MgCd4O5, slab cut parallel to the (001) plane, approximately 9 Å thick, with Hg on the outermost Cd sites
functional: DFT (LDA)
remark: doubtful
work function: 5.4 eV

Pd7InSb2 (#139), (100) facet, slab thickness = 8.0 Å
functional: DFT-PBEsol
work function: 4.5 eV

Sc3Ru2Al (P4/mmm), (101) surface, 9.2 Å film
functional: DFT-HSE06
work function: 3.6 eV

Cu5In (#189), (10-10) facet, slab thickness = 7.9 Å
functional: DFT-PBEsol
work function: 4.6 eV